At the r2SCAN meta-GGA level, Ti<sub>2</sub>Al<sub>4</sub>C<sub>5</sub> (space group #166) shows a shear modulus of 132.2 GPa and an E of 325 GPa.
At the r2SCAN meta-GGA level, ThNiSi2 (space group Cmcm) shows a mean atomic volume of 17 Å³ per atom.